Computed values

- PbHg₄Te₃Se₂ [No. 12]: PET-MAD-S 1.6 (machine-learned potential) shear modulus (Hill average) 14.61 GPa, Young's modulus (Hill average) 39.96 GPa, Poisson's ratio (Hill average) 0.368, longitudinal speed of sound in a polycrystal 2.744 km/s, transverse speed of sound in a polycrystal 1.255 km/s, elastic Debye temperature 139.1 K
- VRh₂Ir [No. 40]: HSE formation energy -0.54 eV/atom
- ScCu₄Al [No. 216]: LDA formation energy -0.31 eV/atom
- Ba₂Bi₂O₂Te₃ [No. 12]: HLE16 mean electronic relative permittivity 9.091, long-wavelength refractive index (mean over directions) 3.015
- AlCoF₆ [No. 148]: HLE17 density of states within about 0.2 eV of the Fermi level 0.620 states/eV per atom, spin polarisation near the Fermi level -100 %, largest spin moment on one atom 3.121 μB
- B82-Zr₂Al: rev-vdW-DF2 volume 20.4 Å³/atom
- Mg₃NbIr₄ [No. 123]: GGA-PBEsol volume 14.9 Å³/atom
- BaSr4N2Se2 [C2/m]: GGA-PBEsol transverse speed of sound in a polycrystal 2.099 km/s, elastic Debye temperature 234.4 K